compound & space group & theory & lowest zone-center optical phonon frequency (negative if imaginary) [cm^-1] \\
\hline
As4BGa2In & R3m & SevenNet-l3i5 (machine-learned potential) & 37.18 \\
RuRh2Ga3 & P4/mmm & PBEsol & 83.12 \\